Task: estimate the PBE+D3(BJ) result for W4Se7Te [Pm] (+0.8% biaxial strain in the (001) plane).
Answer: calculated VBM–CBM gap 0.8 eV

Task: estimate the r²SCAN+rVV10 result for Pt<sub>6</sub>GeSi<sub>2</sub> [P31m] (+2.25% biaxial strain in the (0001) plane).
Answer: density of states N(E) averaged over approximately E<sub>F</sub> ± 0.2 eV 0.167 states/eV per atom, strain energy per atom 8.067 meV/atom and mean in-plane stress σ<sub>∥</sub> (positive = tensile) 3.745 GPa